[PBE0-D3(BJ)] gaseous ZnMe(SiCl3): magnitude of the dipole moment = 2.73 D, HOMO level = -7.55 eV, computed ΔE_HOMO-LUMO = 6.16 eV, zero-point energy (ZPE) = 108.8 kJ mol⁻¹, S⦵(298 K) = 414 J/(mol K), harmonic ν̃ of the most intense IR band = 556 1/cm
[ωB97X-D3(BJ)] gaseous MoH(cyclo[CH2CHCHCHCHCHCH])(Si(OSiH3)3)(CO)2: permanent electric dipole moment (μ) = 5.39 D
[ωB97X-D3(BJ)] gaseous Ir(SiH3)(CO)4: permanent electric dipole moment (μ) = 1.43 D
[ωB97M-V without VV10//ωB97X-D3(BJ)] gaseous Cr(acac), name: (acetylacetonato)chromium: magnitude of the dipole moment = 0.34 D